Q: What does PBEsol give for Ge2TeS3 in C2?
A: The mass density is 3.893 g/cm3, the average distance from each atom to its closest neighbor is 2.301 Å, the cell length a is 10.73 Å, the b is 5.648 Å, the c-axis length is 5.962 Å and the β (conventional cell) is 119.4 deg.